| crystal | space group | theory | field gradient Vzz (Ga) [×10²¹ V/m²] | field gradient's asymmetry (Ga) | quadrupole coupling size (Ga) [MHz] | highest NQR line (Ga) [MHz] | field gradient Vzz (Al) [×10²¹ V/m²] | field gradient's asymmetry (Al) |
|---|---|---|---|---|---|---|---|---|
| Cu2GaAlSe2S2 | C2 | r2SCAN | 0.86 | 0.11 | 3.55 | 1.78 | 0.29 | 0.17 |